First-principles data

Formula	Space group	Case	Method	Remark	Calculated widest gap in the density of states around E_F [eV]	Calculated highest occupied to lowest unoccupied eigenvalue gap [eV]
rhombohedral Mg2GeSiO6	R3, no. 146	-	vdW-DF2	-	4.680	4.680
Cd4Zn2SSe5	P3m1	neutral Cd vacancy (site 3 of 4), 36-atom cell	WC	doubtful: the moment doesn't fit the electron count, so bands are partly filled on this k-mesh	0.685	0.000